Simulation summary

hexagonal La2O3 [P-3m1], vacancy of La, charge 0, spin 1/2, about C1 symmetry, nucleus: La with 7 O at 2.27 to 2.93 Å, 4.74 Å from the atom with the most spin by r2SCAN on HSE06 geometries (remark: a lower, rearranged state exists; the state is in doubt; the isotropic part lacks core polarization) -> isotropic ¹³⁹La hyperfine coupling a 4.96 MHz, axial ¹³⁹La hyperfine coupling b (A∥ = a + 2b) 1.08 MHz